Computed values

compound, space group, method, average volume per atom [Å³ per atom]
Mn4CaO5, I-4, r²SCAN+U, 14
SnZn2LiO4, I-42m, r2SCAN, 13
InAlSb2, P-4m2, r²SCAN+rVV10, 32
Ga2MgTe4, R-3m, HSE06+D3, 29
TaP, P-6m2, r2SCAN, 16
FeSc, Pm-3m, r2SCAN, 17
BiLuCl6, C2, PBEsol, 32
rock-salt BaO, Fm-3m, HSE06, 21